At the DFT-r2SCAN level, a thin film exposing the (110) face of intermetallic MgScAu₂ (approx. thickness 9 Å, Ag instead of the outermost Au) shows a work function of 3.82 eV.
According to DFT-r2SCAN, the (110) surface of Ta3Au (P4/mmm) (7.1 Å film) has a work function of 4.58 eV.
According to HISS, the (010) surface of Mg2La3Pt2AuIn (Amm2) (13.2 Å film) has a work function of 2.75 eV.
According to DFT-PBEsol, an ultrathin sheet of HfS₂Se₂Ta (remark: doubtful) has a work function of 4.88 eV.
According to DFT-r2SCAN, tetragonal intermetallic AgCuSn(100) (I4/mmm) (6.2 Å thin film) has a work function of 4.37 eV.
According to HSEsol, a thin film exposing the (010) face of Mn₂Rh₃Ge (manganese rhodium germanide) (approximately 13 Å thick, indexed in the unit cell of the ordered structure) has a work function of 4.60 eV.
According to r²SCAN+SOC, cubic intermetallic PdHg(001) (P2₁3) (13.0 Å thin film) has a work function of 4.53 eV.
At the DFT (LDA) level, a thin film exposing the (311) face of NiSi₂ (nickel silicide) (approx. thickness 15 Å, Ge instead of the outermost Si) shows a work function of 4.72 eV.
According to DFT-PBEsol, rhombohedral intermetallic Ni₂CuSn₄(101̄1) (R3̄m) (10.7 Å thin film) has a work function of 4.39 eV.
At the DFT-HSE06 level, a thin film exposing the (110) face of SbScSe (film thickness ~11 Å, plane indexed on the ordered lattice, In replacing the outermost Sc atoms) shows a work function of 3.62 eV.
At the DFT-PBEsol level, monoclinic Pt₃SSe₃Te₂(010) (Cm) (7.8 Å thin film) shows a work function of 5.11 eV.
At the DFT-HSE06 level, a (110) film of PtAuGa2 (about 9 Å thick (on the ordered crystal's own axes), with In for the outermost Ga) shows a work function of 3.93 eV.
According to rev-vdW-DF2, a thin film exposing the (0001) face of intermetallic Pt₃Ag₂ (approx. thickness 12 Å, Ni instead of the outermost Pt) has a work function of 5.21 eV.
According to DFT (LDA), the (101) surface of U3Si (I4/mcm) (9.7 Å film) has a work function of 3.80 eV.
According to DFT-HSE06, a (001) slab of tetragonal NiZnAs (nickel zinc arsenide) (P4/nmm) (22.1 Å thin film) has a work function of 4.49 eV.
According to r²SCAN+SOC, a (110) slab of cubic RuPtP (ruthenium platinum phosphide) (F4̄3m) (11.8 Å thin film) has a work function of 4.88 eV.
At the HSE03 level, the (010) surface of LaCo2Ga5 (Immm) (17.1 Å film) shows a work function of 3.95 eV.
At the rev-vdW-DF2 level, the (0001) surface of La2Pd6P (R-3m) (22.6 Å film) shows a work function of 4.43 eV.
At the DFT-HSE06 level, tetragonal intermetallic V₂Ir₃Zn(110) (P4/mmm) (7.9 Å thin film) shows a work function of 5.00 eV.
At the DFT-HSE06 level, a (010) slab of orthorhombic V₃C₂ (vanadium carbide) (Cmcm) (4.6 Å thin film) shows a work function of 4.77 eV.
According to DFT-r2SCAN, the (11-20) surface of SrLaPd2As2 (P-3m1) (4.3 Å film) has a work function of 3.87 eV.
According to r²SCAN+rVV10, trigonal intermetallic Ni₂AgIn(101̄0) (P3̄m1) (10.2 Å thin film) has a work function of 4.22 eV.
At the DFT-PBEsol level, the (110) surface of RhInBi (F-43m) (20.5 Å film) shows a work function of 4.37 eV.
According to DFT-PBEsol, the (100) surface of MgPdGa (Pnma) (5.8 Å film) has a work function of 3.69 eV.
According to DFT-PBEsol, tetragonal intermetallic Mg₂Ag₂In(100) (P4/mbm) (3.8 Å thin film) has a work function of 3.85 eV.
According to HISS, a substitutional Se impurity at the Cl site in a sheet of Cl₄ORuTl (1 out of 16) (remark: doubtful) has a work function of 7.29 eV.
At the r²SCAN+SOC level, CPbZr₂ MAX phase(112̄0) (6.7 Å thin film) shows a work function of 3.32 eV.
At the HISS level, a sheet of Cr2PdTe6 shows a work function of 5.70 eV.
According to DFT-HSE06, tetragonal intermetallic Mg₄Pd₅Au(110) (P4/mmm) (4.5 Å thin film) has a work function of 4.15 eV.
At the r²SCAN+SOC level, the (11-20) surface of TaNb2VC2 (P3m1) (9.2 Å film) shows a work function of 3.40 eV.
At the DFT-HSE06 level, orthorhombic intermetallic SrPdIn(001) (Pnma) (16.9 Å thin film) shows a work function of 2.57 eV.
At the DFT-PBEsol level, orthorhombic intermetallic Ni₂CuAl₄(010) (Amm2) (4.1 Å thin film) shows a work function of 4.39 eV.